Computed values

We ran GGA-PBEsol on a (11-20) slab of ordered Mg1.5Zn1.5La (space group R3m, #160) (film thickness 5.0 Å) and found that its surface energy is 0.99 J m⁻².